DFT results

Crystal  Symmetry  System  Functional  Result
Nb2Cr3Al intermetallic  R-3m  Sn_Al defect, sublattice concentration 1/4  DFT (PBEsol)  substitution energy E_sub 1.08 eV
YZrBi intermetallic  P4/nmm  -  DFT (r2SCAN)  ΔE_f -0.71 eV atom⁻¹
ZrTiPd intermetallic  P4/mmm  -  DFT (PBEsol)  bulk modulus 143 GPa
3R beta-CuCNS  -  Cd_Cu defect, 6.25% Cd-doped  PBEsol+D3(BJ)  total spin moment per cell 1 Bohr magnetons; maximum site-projected spin moment 0.437 Bohr magnetons